GaIn₃S₄Te₂ (Cm), nitrogen incorporated on the sulfur sublattice (site 4 of 4), substitution level 1/12 / HSE06 / ΔE_sub 3.49 eV